DFT results

| compound | case | theory | remark | a_iso for ⁶⁹Ga [MHz] | principal value of A(⁶⁹Ga) with the smallest magnitude [MHz] | principal ⁶⁹Ga hyperfine coupling constant of intermediate magnitude [MHz] | gallium-69 principal hyperfine parameter A of largest magnitude [MHz] |
|---|---|---|---|---|---|---|---|
| amorphous InGaZnO4 | Ga atom (neighbours O at 1.87, 1.88 and 1.90 Å; H at 1.73 Å; nearest metal Ga at 2.91 Å; 1.66 Å from the defect) at an O vacancy holding one H (charge 0; as H on metal; the missing O was bonded to 2 Ga and 1 Zn; nearest metals Ga at 1.7 Å, Ga at 1.8 Å, Zn at 2.0 Å, Zn at 3.8 Å and In at 3.8 Å) | r2SCAN | not checked against measurements; a learned potential made the glass; it may ionize in a larger cell; this method's Ga and In couplings were 30 to 70% too small in two measured radicals; the isotropic part lacks core polarization; this form is never the stable one in HSE06 | 115 | 91.0 | 94.0 | 159 |